a-In–Ga–Zn–O with cation ratio In:Ga:Zn = 1:3:2, Ga atom (neighbours O at 1.81, 1.82, 1.89 and 1.93 Å; nearest metal Ga at 2.98 Å; 4.7 Å from the defect) at an O vacancy (charge +1; the missing O was bonded to 2 Ga and 1 Zn; nearest metals Ga at 1.8 Å, Ga at 1.9 Å, Zn at 2.7 Å, Ga at 3.5 Å and Zn at 3.6 Å) | r2SCAN (remark: a learned potential made the glass; this form is never the stable one in HSE06) | local s spin magnetization inside the PAW sphere 0.001 electrons | p component of the local spin magnetization in the PAW sphere 0.002 electrons | spin-up minus spin-down d occupation in the atom's PAW sphere 0.001 electrons
amorphous In-Ga mixed oxide with a molar In-to-Ga ratio of 1:1, In atom (neighbours O at 2.14, 2.15, 2.16, 2.18, 2.18 and 2.24 Å; nearest metal Ga at 3.04 Å; 4.72 Å from the defect) at an O vacancy (charge +1; the missing O was bonded to 2 In and 1 Ga; nearest metals Ga at 1.7 Å, In at 1.9 Å, In at 2.7 Å, Ga at 3.1 Å and Ga at 3.2 Å) | HSE06 on r2SCAN geometries (remark: a learned potential made the glass; this form is never the stable one in HSE06) | local s spin magnetization inside the PAW sphere 0.002 electrons | p component of the local spin magnetization in the PAW sphere 0.002 electrons | spin-up minus spin-down d occupation in the atom's PAW sphere 0.001 electrons
low-density non-crystalline InGaZnO4 (mass density 5.24 g/cm³), In atom (neighbours O at 2.08, 2.10, 2.14, 2.20, 2.46 and 2.61 Å; nearest metal Ga at 3.03 Å; 4.34 Å from the defect) at an O vacancy (charge +1; the missing O was bonded to 2 In and 1 Zn; nearest metals Zn at 1.9 Å, In at 2.3 Å, In at 2.5 Å, Ga at 3.1 Å and Ga at 3.8 Å) | LAK on r2SCAN geometries (remark: a learned potential made the glass; this form is never the stable one in HSE06) | local s spin magnetization inside the PAW sphere 0.005 electrons | p component of the local spin magnetization in the PAW sphere 0.004 electrons | spin-up minus spin-down d occupation in the atom's PAW sphere 0.001 electrons
amorphous Ga-Zn mixed oxide with a molar Ga-to-Zn ratio of 5:1, O atom (neighbours Ga at 1.89 Å (which has 5 O), Ga at 1.89 Å (4 O), Ga at 1.92 Å (3 O); 2.62 Å from the defect) at an O vacancy holding one H (charge 0; as H on metal; the missing O was bonded to 3 Ga; nearest metals Ga at 1.3 Å, Ga at 1.7 Å, Ga at 2.8 Å, Ga at 3.3 Å and Ga at 3.5 Å) | r2SCAN (remark: a learned potential made the glass; this form is never the stable one in HSE06) | local s spin magnetization inside the PAW sphere 0.005 electrons | p component of the local spin magnetization in the PAW sphere 0.046 electrons
amorphous In-Ga mixed oxide with a molar In-to-Ga ratio of 1:2, O atom (neighbours Ga at 1.82 Å (which has 3 O), Ga at 1.92 Å (4 O), In at 2.11 Å (6 O); 3.21 Å from the defect) at an O vacancy (charge +1; the missing O was bonded to 3 Ga; nearest metals Ga at 2.0 Å, Ga at 2.1 Å, Ga at 2.4 Å, Ga at 2.8 Å and Ga at 3.3 Å) | LAK on r2SCAN geometries (remark: a learned potential made the glass; this form is never the stable one in HSE06) | local s spin magnetization inside the PAW sphere 0.003 electrons | p component of the local spin magnetization in the PAW sphere 0.044 electrons
amorphous In-Zn mixed oxide with a molar In-to-Zn ratio of 1:5, Zn atom (neighbours O at 1.96, 2.02, 2.07 and 2.29 Å; H at 1.72 Å; nearest metal Zn at 2.75 Å; 1.72 Å from the defect) at an O vacancy holding two H (charge +1; as two H on metals; the missing O was bonded to 4 Zn; nearest metals Zn at 1.8 Å, Zn at 1.9 Å, Zn at 2.3 Å, Zn at 2.4 Å and Zn at 3.1 Å) | r2SCAN (remark: a learned potential made the glass; the structure isn't a minimum in HSE06; this form is never the stable one in HSE06) | local s spin magnetization inside the PAW sphere -0.008 electrons | p component of the local spin magnetization in the PAW sphere -0.004 electrons | spin-up minus spin-down d occupation in the atom's PAW sphere 0.072 electrons
amorphous form of Ga2O3, Ga atom (neighbours O at 1.88, 1.91 and 1.97 Å; nearest metal Ga at 2.81 Å; 1.73 Å from the defect) with the most spin in its sphere at an O vacancy (charge +1; the missing O was bonded to 3 Ga; nearest metals Ga at 1.7 Å, Ga at 2.3 Å, Ga at 3.1 Å, Ga at 3.3 Å and Ga at 3.6 Å) | HSE06 on r2SCAN geometries (remark: a learned potential made the glass; this form is never the stable one in HSE06) | local s spin magnetization inside the PAW sphere 0.215 electrons | p component of the local spin magnetization in the PAW sphere 0.142 electrons | spin-up minus spin-down d occupation in the atom's PAW sphere -0.001 electrons
amorphous Ga-Zn mixed oxide with a molar Ga-to-Zn ratio of 1:5, Zn atom (neighbours O at 1.87, 1.91 and 2.00 Å; nearest metal Zn at 2.87 Å; 4.93 Å from the defect) at an O vacancy holding one H (charge 0; as H on metal; the missing O was bonded to 4 Zn; nearest metals Zn at 1.8 Å, Zn at 1.8 Å, Zn at 2.2 Å, Zn at 2.7 Å and Zn at 3.3 Å) | HSE06 on r2SCAN geometries (remark: a learned potential made the glass; it may ionize in a larger cell; this form is never the stable one in HSE06) | local s spin magnetization inside the PAW sphere 0.003 electrons | p component of the local spin magnetization in the PAW sphere 0.001 electrons | spin-up minus spin-down d occupation in the atom's PAW sphere 0.000 electrons
amorphous Ga-Zn mixed oxide with a molar Ga-to-Zn ratio of 1:1, Zn atom (neighbours O at 1.98, 2.03, 2.07, 2.09 and 2.16 Å; nearest metal Ga at 2.92 Å; 4.75 Å from the defect) at an O vacancy holding one H (charge 0; as H on metal; the missing O was bonded to 2 Ga and 1 Zn; nearest metals Ga at 1.8 Å, Ga at 2.0 Å, Zn at 2.4 Å, Ga at 3.6 Å and Ga at 3.7 Å) | r2SCAN (remark: a learned potential made the glass; this form is never the stable one in HSE06) | local s spin magnetization inside the PAW sphere 0.002 electrons | p component of the local spin magnetization in the PAW sphere 0.002 electrons | spin-up minus spin-down d occupation in the atom's PAW sphere 0.004 electrons
amorphous Ga-Zn mixed oxide with a molar Ga-to-Zn ratio of 1:2, Zn atom (neighbours O at 1.84, 1.85 and 1.94 Å; nearest metal Zn at 2.74 Å; 2.49 Å from the defect) at an O vacancy (charge +1; the missing O was bonded to 1 Ga and 2 Zn; nearest metals Zn at 1.7 Å, Ga at 1.9 Å, Zn at 2.5 Å, Zn at 3.4 Å and Zn at 3.4 Å) | LAK on r2SCAN geometries (remark: a learned potential made the glass; this form is never the stable one in HSE06) | local s spin magnetization inside the PAW sphere -0.002 electrons | p component of the local spin magnetization in the PAW sphere -0.001 electrons | spin-up minus spin-down d occupation in the atom's PAW sphere 0.005 electrons
a-In–Ga–Zn–O with cation ratio In:Ga:Zn = 1:1:4, In atom (neighbours O at 2.10, 2.12, 2.14, 2.24, 2.46 and 2.50 Å; nearest metal Zn at 3.05 Å; 4.4 Å from the defect) at an O vacancy (charge +1; the missing O was bonded to 1 In and 2 Zn; nearest metals Zn at 1.6 Å, Zn at 1.7 Å, Zn at 2.7 Å, In at 3.0 Å and In at 3.1 Å) | HSE06 on r2SCAN geometries (remark: a learned potential made the glass; it may ionize in a larger cell; this form is never the stable one in HSE06) | local s spin magnetization inside the PAW sphere 0.001 electrons | p component of the local spin magnetization in the PAW sphere 0.000 electrons | spin-up minus spin-down d occupation in the atom's PAW sphere 0.000 electrons
amorphous In-Ga mixed oxide with a molar In-to-Ga ratio of 2:1, O atom (neighbours Ga at 1.87 Å (which has 4 O), Ga at 1.88 Å (3 O), Ga at 2.10 Å (6 O); 2.67 Å from the defect) at an O vacancy (charge +1; the missing O was bonded to 2 In and 2 Ga; nearest metals Ga at 1.8 Å, In at 2.5 Å, Ga at 2.6 Å, In at 2.8 Å and Ga at 3.4 Å) | LAK on r2SCAN geometries (remark: a learned potential made the glass; it may ionize in a larger cell; this form is never the stable one in HSE06) | local s spin magnetization inside the PAW sphere 0.009 electrons | p component of the local spin magnetization in the PAW sphere 0.064 electrons